Formula & Case & Method & Remark & Transition level above valence band of monoclinic HfO2 (+1/0) [eV] & Transition level above valence band of monoclinic HfO2 (0/-1) [eV] \\
\hline
O vacancy with Mg in place of Hf beside it near the interface of monoclinic HfO2(001) on amorphous SiO2 & distance to interface 1 = 0.2 Å, in m-HfO2 & TASK & one site in one model; a metastable level in HSE06; a nearby site is lower; a lower state of another sort isn't counted; the same calculation in HSE06 missed its lab check & 0.56 & 3.88 \\